BaSrPbTiO6 in I-4, #82 | DFT-r2SCAN | volume: 13.7 Å³ per atom
Zr3Te in Amm2, #38 | DFT-r2SCAN | volume: 24.5 Å³ per atom